DFT results

[r²SCAN] a-InGaZnO (In:Ga:Zn = 1:1:2), O atom (neighbours Zn at 1.87 Å (which has 3 O), Zn at 1.96 Å (4 O), Zn at 1.97 Å (5 O), In at 2.26 Å (5 O); 2.96 Å from the defect) at an O vacancy (charge +2; the missing O was bonded to 1 Ga and 2 Zn; nearest metals Zn at 2.4 Å, Zn at 2.5 Å, Ga at 3.0 Å, Zn at 3.1 Å and Ga at 3.3 Å) (remark: not checked against measurements; a learned potential made the glass; without the cell's charged background, about 0.2 eV higher per unit of positive charge; with the core hole its sign may differ): initial-state ΔBE(O 1s) vs. the O mean in the defect-free film = 0.55 eV, initial-state O 1s core-level shift (CLS) from the same atom's binding energy in the pristine structure = 0.63 eV
[r²SCAN] ordered Ga₀.₂₅Al₀.₇₅P (P4̄3m, cubic), Rh substituting for Al (Rh_Al), alloy with ordered site occupancies (remark: this charge state isn't settled): Bader charge of the Rh atom in charge state 0 = 0.06 e
[rev-vdW-DF2] reaction Rh(acac)(cod)* → Rh(cod)* + acac* on Rh(211) precovered with 4.5 Si per nm², 1.78 nm² cell, acac: acetylacetonate, cod: 1,5-cyclooctadiene (remark: this method missed its lab check on clean surfaces' barriers; only an estimate, as no saddle converged): E_a from the adsorbed reactant = 0.33 eV, E_a,app (from the gas-phase reactant) = -2.86 eV
[HSE06] cubic yttrium oxide (Ia3̄, cubic), Al–vacancy defect pair (Al_Y–V_O), charge +1, spin 1/2, on the Y site with 6 O at a mean 2.28 Å, about C1 symmetry, nucleus: O with 4 Y at 2.21 to 2.35 Å, 2.21 Å from the atom with the most spin: ¹⁷O principal hyperfine coupling constant (smallest in magnitude) = -13.9 MHz, ¹⁷O HFC principal value A_ii (second largest in magnitude) = -14.7 MHz, principal component of A(¹⁷O) with the largest absolute value = -27.2 MHz, core-polarization contribution to the ¹⁷O isotropic hyperfine coupling constant = 2.98 MHz